Computed values

TaTiN3 (Cmcm); PBEsol; cell volume per atom 10.3 Å^3/atom
B4Se3S3 (P-62c); optB86b-vdW; cell volume per atom 22.9 Å^3/atom